## AgGaSe2 (silver gallium diselenide) (P-4m2)
rev-vdW-DF2 results
lowest optical phonon at the zone centre (negative if imaginary): -40.41 cm⁻¹

## copper indium gallium selenide (Cu2InGaSe4) (I-4), +1% [110] uniaxial strain
GGA-PBEsol results
lowest optical phonon at the zone centre (negative if imaginary): 58.76 cm⁻¹